{"compound": "Zr(CH3NCH2) on Al-terminated ZrAl3(110) with the ZrAl₃-type (D0₂₃) structure", "method": "rev-vdW-DF2", "shortest bond from adsorbate Zr to surface Al [Å]": 2.65, "shortest bond from adsorbate Zr to surface Zr [Å]": 3.57, "shortest bond from adsorbate C to surface Al [Å]": 2.21, "shortest bond from adsorbate N to surface Al [Å]": 1.95, "Zr-C bond length within the adsorbate [Å]": 2.38, "longest C-H bond length within the adsorbate [Å]": 1.11}